Cu5Ge in Cmmm
functional: SevenNet-0 (machine-learned potential)
lowest optical phonon at the zone centre (negative if imaginary): 93.80 cm⁻¹